Computed values

According to r2SCAN+rVV10, the band of the O-H stretch of hydrogen-bonded OH bonded to Si (the lower in wavenumber of 2 such; one mode per cell) at the reacting site before the step O-Hf(C5H5)(NMe2)2* → O-HfH(C5H5)(NMe2)* + MeN=CH2 (earlier: HfCp(NMe2)3 binds at O-H and loses NMe2 as HNMe2) on SiO₂(101) (α-cristobalite, 4.9 single silanols/nm²) (supercell cross-section 1.6 nm²) has a d_avg of the bonds involved in the stretching mode of 1.023 Å, a Cartesian IFC between the bonded atoms in the bond direction of 25.3 eV/Å² and a H-bond length d(H···N) of 1.65 Å.

According to rev-vdW-DF2, gaseous Zn(bipy)(acac)2 (from the crystal with space group P212121, 4 formula units per primitive cell) has a total dipole moment of 6.10 D, an average Zn-O bond distance of 2.074 Å and an average Zn-N bond distance of 2.179 Å.